Computed values

## Pd$_{4}$AuB(20-1) in C2/c
DFT-r2SCAN results
remark: on (20−1), next to Pd
DFT-r2SCAN reaction barrier for H$_{2}$S dissociation from the adsorbed molecular precursor: 0.23 eV
r²SCAN transition state energy for dissociative chemisorption of H$_{2}$S: -0.479 eV

## Sc$_{4}$PdZn$_{3}$(104) in P4/mmm
DFT-r2SCAN results
remark: on (104), S nearest to Sc, H to Zn
DFT-r2SCAN reaction barrier for H$_{2}$S dissociation from the adsorbed molecular precursor: 0.39 eV
r²SCAN transition state energy for dissociative chemisorption of H$_{2}$S: -0.52 eV

## Fe$_{3}$Pt$_{2}$(105) in I4/mmm
DFT-r2SCAN results
remark: on (105), next to Fe
DFT-r2SCAN reaction barrier for H$_{2}$S dissociation from the adsorbed molecular precursor: 0.30 eV
adsorption energy ΔE$_{ads}$ of H$_{2}$S dissociated into neighboring fragments, calculated with r2SCAN: -2.03 eV
r²SCAN transition state energy for dissociative chemisorption of H$_{2}$S: -0.314 eV

## La$_{2}$Pt$_{3}$GaSi$_{4}$(101) in Ibam
DFT-r2SCAN results
remark: on (101), S next to La, H to La and Pt
DFT-r2SCAN reaction barrier for H$_{2}$S dissociation from the adsorbed molecular precursor: 0.09 eV
r²SCAN transition state energy for dissociative chemisorption of H$_{2}$S: -0.546 eV

## Cr$_{3}$Pd$_{13}$(102) in I4/mmm
DFT-r2SCAN results
remark: on (102), S next to Cr and Pd, H to Pd
DFT-r2SCAN reaction barrier for H$_{2}$S dissociation from the adsorbed molecular precursor: 0.00 eV
r²SCAN transition state energy for dissociative chemisorption of H$_{2}$S: -0.787 eV

## BaPd$_{2}$Bi$_{2}$(100) in P2$_{1}$/m
DFT-r2SCAN results
remark: on (100), S next to Ba, H to Pd
DFT-r2SCAN reaction barrier for H$_{2}$S dissociation from the adsorbed molecular precursor: 0.05 eV
adsorption energy ΔE$_{ads}$ of H$_{2}$S dissociated into neighboring fragments, calculated with r2SCAN: -1.16 eV

## Pd$_{8}$Bi(301) in I4/mmm
DFT-r2SCAN results
remark: on (301), next to Pd
DFT-r2SCAN reaction barrier for H$_{2}$S dissociation from the adsorbed molecular precursor: 0.11 eV
adsorption energy ΔE$_{ads}$ of H$_{2}$S dissociated into neighboring fragments, calculated with r2SCAN: -1.80 eV
r²SCAN transition state energy for dissociative chemisorption of H$_{2}$S: -0.708 eV

## MnNi4Zn3 in R-3m, (01-18) surface
DFT-r2SCAN results
remark: on (01−18), S next to Mn and Ni, H to Mn
DFT-r2SCAN reaction barrier for H$_{2}$S dissociation from the adsorbed molecular precursor: 0.02 eV
r²SCAN transition state energy for dissociative chemisorption of H$_{2}$S: -0.486 eV

## TmNiGa$_{4}$(010) in Cmcm
DFT-r2SCAN results
remark: on (010), next to Tm
DFT-r2SCAN reaction barrier for H$_{2}$S dissociation from the adsorbed molecular precursor: 0.30 eV
r²SCAN transition state energy for dissociative chemisorption of H$_{2}$S: -0.547 eV

## LaNiIn4 in Cmcm, (112) surface
DFT-r2SCAN results
remark: on (112), S next to La and Ni, H to La
DFT-r2SCAN reaction barrier for H$_{2}$S dissociation from the adsorbed molecular precursor: 0.35 eV
r²SCAN transition state energy for dissociative chemisorption of H$_{2}$S: -0.593 eV

## SrPd$_{2}$Ga$_{3}$(10-10) in P6/mmm
DFT-r2SCAN results
remark: on the SrGa side of (10−10), S nearest to Sr, H to Ga
DFT-r2SCAN reaction barrier for H$_{2}$S dissociation from the adsorbed molecular precursor: 0.00 eV
r²SCAN transition state energy for dissociative chemisorption of H$_{2}$S: -0.575 eV

## Ba3Pd2Zn in Pnma, (101) surface
DFT-r2SCAN results
remark: on (101), nearest to Ba
DFT-r2SCAN reaction barrier for H$_{2}$S dissociation from the adsorbed molecular precursor: 0.01 eV
r²SCAN transition state energy for dissociative chemisorption of H$_{2}$S: -0.401 eV

## D024 ZrPd3 in P63/mmc, (0001) surface
DFT-r2SCAN results
remark: on the first side of (0001), S next to Zr, H to Pd and Zr
DFT-r2SCAN reaction barrier for H$_{2}$S dissociation from the adsorbed molecular precursor: 0.02 eV
r²SCAN transition state energy for dissociative chemisorption of H$_{2}$S: -0.66 eV

## orthorhombic PtSi(101)
DFT-r2SCAN results
remark: on (101), next to Pt
DFT-r2SCAN reaction barrier for H$_{2}$S dissociation from the adsorbed molecular precursor: 0.09 eV
r²SCAN transition state energy for dissociative chemisorption of H$_{2}$S: -0.72 eV

## Pd$_{2}$In$_{2}$Ga(01-11) in P-3m1
DFT-r2SCAN results
remark: on (01−11), S next to In, H to Pd
DFT-r2SCAN reaction barrier for H$_{2}$S dissociation from the adsorbed molecular precursor: 0.31 eV
r²SCAN transition state energy for dissociative chemisorption of H$_{2}$S: -0.035 eV

## Zr$_{7}$Pt$_{3}$(10-10) in P6$_{3}$mc
DFT-r2SCAN results
remark: on (10−10), S nearest to Zr, H to Pt
DFT-r2SCAN reaction barrier for H$_{2}$S dissociation from the adsorbed molecular precursor: 0.12 eV
r²SCAN transition state energy for dissociative chemisorption of H$_{2}$S: -0.961 eV